First-principles data

With GGA-PBEsol, we obtain for SnSi7 [I-42m] (-3% biaxial strain in the (001) plane, other dimensions held) a strain-induced change in total energy of 25.49 meV per atom and a mean in-plane stress (negative in compression) of -6.700 GPa. With GGA-PBEsol, we obtain for tetragonal BeAg₂TiS₄ [I-42m] (-3% [100] uniaxial strain, lateral dimensions fixed) a strain-induced change in total energy of 5.245 meV per atom and a uniaxial stress (tension positive) of -2.896 GPa. With r²SCAN, we obtain for monoclinic barium metaniobate (BaNb₂O₆) [C2/m] (-2.4% [001] uniaxial strain, lateral dimensions fixed) a strain-induced change in total energy of 4.348 meV per atom and a uniaxial stress (tension positive) of -3.866 GPa. With Tersoff (force field), we obtain for tetragonal zinc(II) oxide (ZnO) [I4cm] (-1.5% equibiaxial strain in (110)) (remark: doubtful: it relaxed to a cell whose proportions differ from the given one's by over 8%) a strain-induced change in total energy of 131.5 meV per atom and a mean in-plane stress (negative in compression) of -98.16 GPa. Calculations on Fe3Ge [Pm-3m] (-3% uniaxial strain along [111], other dimensions held) with r²SCAN (remark: doubtful) yield a strain-induced change in total energy of 11.94 meV per atom. With r2SCAN+rVV10, we obtain for GeBi2Te4 [R-3m] (-3.6% uniaxial strain along [1-100]) a strain-induced change in total energy of 8.028 meV per atom and a uniaxial stress (tension positive) of -2.160 GPa. Calculations on orthorhombic ScMoN₃ [Ama2] (+4.5% equibiaxial strain in (100)) with rMS-RPBEl yield a strain-induced change in total energy of 20.26 meV per atom and a mean in-plane stress (negative in compression) of 4.263 GPa. With GGA-PBEsol, we obtain for rhombohedral Ti₃Mo₂Si₂C₇ [R3m] (-2.25% biaxial (0001) strain at constant perpendicular cell length) a strain-induced change in total energy of 17.32 meV per atom and a mean in-plane stress (negative in compression) of -10.56 GPa. With r²SCAN, we obtain for rutile germania [P4₂/mnm] (-0.75% equibiaxial strain in (110)) a strain-induced change in total energy of 2.340 meV per atom and a mean in-plane stress (negative in compression) of -5.464 GPa. With rigid-ion Morse (force field), we obtain for trigonal Sr₂CaO₃ [P-3m1] (-1% equibiaxial strain in (0001)) a strain-induced change in total energy of 1.308 meV per atom and a mean in-plane stress (negative in compression) of -1.358 GPa. With r2SCAN+rVV10, we obtain for hexagonal NaLuO₂ [P6₃/mmc] (+1% strain applied along the [1-100] axis) a strain-induced change in total energy of 0.959 meV per atom and a uniaxial stress (tension positive) of 2.347 GPa. With r²SCAN, we obtain for CdBe2S2Se [Imm2] (+0.8% uniaxial strain along [100]) a strain-induced change in total energy of 0.399 meV per atom and a uniaxial stress (tension positive) of 0.864 GPa.